[HISS] Ni3Au3Ag2 (Fmm2) (remark: doubtful: the cell isn't fully relaxed): near-Fermi-level density of states (DOS, window half-width ≈ 0.4 eV) = 0.285 states/eV per atom, spin polarization near the Fermi level = 0.14 %, largest local magnetic moment (spin contribution) = 1.005 μ_B, mixing enthalpy with respect to Pmm2 Au3Ag and Pmm2 Ni3Ag = 48.44 meV per atom
[DFT (PBEsol)] VNi2Pd (P4/mmm): near-Fermi-level density of states (DOS, window half-width ≈ 0.4 eV) = 1.079 states/eV per atom, spin polarization near the Fermi level = 64.06 %, highest zone-center phonon frequency of the computed cell = 268.1 1/cm, largest local magnetic moment (spin contribution) = 1.018 μ_B, mixing enthalpy with respect to Pm-3m VPd3 and Pm-3m VNi3 = 40.12 meV per atom